DFT results

compound & symmetry & system & functional & remark & result & measured \\
\hline
Sn$_{2}$PbTe$_{3}$ & #15 & - & r2SCAN & - & ⟨d⟩ from the Pb site to its 6 NNs 3.245 angstrom & - \\
Y$_{2}$Se$_{3}$ & #164 & applied [1$\bar{1}$00]–[0001] shear of +1.5% & HSE06 & doubtful & CBM effective mass 0.37 m0 & - \\
Ba4Zr3S10 & I4/mmm & - & PBE0 & - & volume per atom 26.3 A^3/atom & - \\
MgBeZn4S6 & Cm & +2% uniaxial strain along [100] & HSE06 & - & maximum first-shell bond length around sulfur 2.446 angstrom; mean lateral strain ε$_{lat}$ -0.574 % & - \\
Co$_{3}$Ni$_{2}$Cu$_{2}$ & #160 & - & PBEsol & - & DOS near E$_{F}$ (about ±0.2 eV) 0.910 states/eV per atom; degree of spin polarisation around E$_{F}$ -63.74 %; maximum local spin moment 1.611 μ_B & - \\
NbWMoS$_{6}$ & #156 & - & HSE06+D3(BJ) & - & theoretical energy gap 0.00 eV & - \\
YScSn6 & P4/mmm & - & PBEsol & - & DOS near E$_{F}$ (about ±0.2 eV) 0.586 states/eV per atom & - \\
Li$_{2}$CaPbCl$_{6}$ & #146 & uniaxially strained by +1.5% along [0001] & HSE06 & - & theoretical minimum direct energy gap 5.341 eV; energy relative to the unstrained structure 0.268 meV per atom; uniaxial normal stress (compression negative) 0.325 GPa & - \\
Cd$_{5}$HgS$_{5}$Te & #156 & - & MACE-MPA-0 (machine-learned potential) & - & min. optical phonon freq. at Γ (imag. as negative) 19.32 1/cm & - \\
BaZnCd$_{6}$ & #123 & +2% isotropic strain within the (110) plane & r2SCAN & - & volume per atom 26.1 A^3/atom & - \\
Co$_{6}$PtGe$_{4}$ & #156 & +1.5% isotropic strain within the (0001) plane & r2SCAN & - & DOS near E$_{F}$ (about ±0.4 eV) 0.700 states/eV per atom; degree of spin polarisation around E$_{F}$ -41.08 %; maximum local spin moment 1.941 μ_B & - \\
Ti5Al2C3 & R-3m & +2% uniaxial strain along [11-20] & HISS & - & DOS near E$_{F}$ (about ±0.2 eV) 0.214 states/eV per atom; energy relative to the unstrained structure 5.877 meV per atom; uniaxial normal stress (compression negative) 7.183 GPa & - \\
CoRu$_{2}$Au & #123 & - & r²SCAN+rVV10 & doubtful & volume per atom 14.2 A^3/atom & - \\
Se & #136 & P = 4 GPa & r²SCAN+D3(BJ) & - & density 5.828 g/cm³; mean distance to the closest neighbouring atom 2.260 angstrom; average distance from the Se site to the atoms in its nearest-neighbour shell 2.260 angstrom & Se (granular) at ambient pressure: density = 4.8 g/cm³ \\
FeCo2Rh & C2/m & - & v2-sregTM & - & DOS near E$_{F}$ (about ±0.2 eV) 0.856 states/eV per atom; average Fermi velocity 3.309 10⁵ m/s; degree of spin polarisation around E$_{F}$ -44.62 %; maximum local spin moment 2.674 μ_B & - \\
MgCdCoAs$_{2}$O$_{8}$ & #1 & biaxially strained by +1.6% in the (001) plane, cell otherwise fixed & PBEsol & - & magnetization M 0.23 μB/atom & - \\
CsY$_{5}$S$_{8}$ & #12 & -1.2% isotropic strain within the (001) plane & PET-OMat-S (machine-learned potential) & - & volume per atom 27.3 A^3/atom & - \\
AgNi$_{2}$IO$_{6}$ & #146 & - & PET-OMat-S (machine-learned potential) & not the ground state & K$_{0}$ 119 GPa & - \\
Au$_{4}$B & #166 & -0.8% isotropic strain within the (0001) plane & PET-OMat-S (machine-learned potential) & - & energy relative to the unstrained structure 1.020 meV per atom; ⟨σ$_{∥}$⟩ (tension positive) -1.134 GPa & - \\
NbAg$_{3}$ & #129 & uniaxially strained by -1.5% along [001] & r²SCAN+rVV10 & - & reflectivity R(λ = 589 nm) 67.67 %; index of refraction n for 589 nm light 2.097; 589 nm extinction coefficient 4.043; index of refraction n for 193 nm light 1.039; 193 nm extinction coefficient 1.808 & - \\
fcc Co & - & uniaxially strained by -1% along [001] & PBEsol & - & density 9.391 g/cm³; mean distance to the closest neighbouring atom 2.446 angstrom; shortest Co–X distance (X in the first shell) 2.446 angstrom; maximum first-shell bond length around cobalt 2.463 angstrom; mean lateral strain ε$_{lat}$ 0.381 % & unstrained Co (fcc, Fm-3m): density = 8.8 g/cm³ (298 K) \\
Ag$_{3}$Ga$_{2}$ & #164 & - & PBEsol & - & volume per atom 18.3 A^3/atom & - \\
Fe5Co3PtNi & P4mm & - & MS2 & - & volume per atom 11.7 A^3/atom & - \\
C7H8S & P21 & at 2 GPa & HSE06+D3 & - & theoretical minimum direct energy gap 4.612 eV & - \\
AgGaS2 & P-4m2 & on the lattice of AgGaSe2 & r2SCAN & - & arithmetic mean of the Voigt and Reuss shear moduli 21.94 GPa; VRH Young's modulus 53.59 GPa; elastic stiffness coefficient c$_{11}$ 73.77 GPa; elastic stiffness coefficient c$_{12}$ 2.59 GPa; elastic stiffness coefficient c$_{13}$ 20.24 GPa & unstrained AgGaS2 (I-42d): shear modulus = 19 GPa, Young's modulus = 52 GPa \\
CsPtO$_{6}$I & #149 & - & MACE-MPA-0 (machine-learned potential) & - & min. optical phonon freq. at Γ (imag. as negative) 24.00 1/cm & - \\
C$_{8}$H$_{18}$N$_{2}$Te$_{4}$ & #12 & +0.75% isotropic strain within the (100) plane & HSE12 & - & theoretical minimum direct energy gap 1.979 eV; hole eff. mass (directional harmonic avg.) 0.991 m0 & - \\
TiPt$_{4}$Cu & #216 & - & r2SCAN & without LO-TO splitting & ω$_{max}$(Γ) 304 1/cm & - \\
Ti$_{3}$Pd$_{4}$Si$_{4}$ & #71 & - & PBEsol & - & arithmetic mean of the Voigt and Reuss shear moduli 79.02 GPa; VRH Young's modulus 206.7 GPa; polycrystalline Poisson's ratio ν (Hill average) 0.308; isotropic aggregate V$_{P}$ 6.388 km s⁻¹; polycrystalline shear wave velocity 3.365 km s⁻¹; Debye temperature from elastic wave velocities 456.8 K & - \\
MgZn$_{3}$Se$_{3}$Te & #156 & - & PBEsol & - & cell parameter a 4.113 angstrom; c 13.50 angstrom; density 4.913 g/cm³; mean distance to the closest neighbouring atom 2.484 angstrom & - \\
AgTiTe$_{2}$ & #8 & - & MACE-MPA-0 (machine-learned potential) & - & E$_{form}$ -0.45 eV per atom & - \\
Sr$_{3}$Ga & #123 & - & MS-B86bl & - & DOS near E$_{F}$ (about ±0.2 eV) 0.878 states/eV per atom; average Fermi velocity 3.689 10⁵ m/s & - \\